Formula	Space group	System	Theory	Remark	Lower limit of the stable charge states [e]
Aurivillius-phase strontium bismuth tantalum oxide	#36	argon at an interstitial site (Ar$_\text{i}$)	DD-RSH-CAM	the carriers may be the host's own; a lower state may be missing; this method missed its lab check	0.00
ordered Ga$_{0.25}$Al$_{0.75}$P	#215	iridium replacing gallium (IrGa), chemically ordered alloy	HSE	-	-1
rutile MgF2	P42/mnm	interstitial W	DD-RSH-CAM	a lower state may be missing; a further charge may be stable; this method missed its lab check	-2
macedonite (lead(II) titanate)	-	iridium replacing titanium (IrTi)	HSE	a charge may not be stable; a lower state may be missing; a further charge may be stable	-3
ordered Ga$_{0.75}$Al$_{0.25}$P	#215	nitrogen at an interstitial site (N$_\text{i}$), chemically ordered alloy	r2SCAN with HSE06 band edges	a lower state may be missing	-1
alpha-germanium(II) telluride	-	aluminum at an interstitial site (Al$_\text{i}$)	r2SCAN+rVV10 with HSE06 band edges	a lower state may be missing; the guest may have taken a host atom's site; this method missed its lab check	-1
wurtzite BeO	P63mc	Er on Be's site	HSE	a charge may not be stable; this method missed its lab check	-5
zinc-blende ZnS	F-43m	interstitial As	DD-RSH-CAM	a lower state may be missing; a further charge may be stable; this method missed its lab check	-1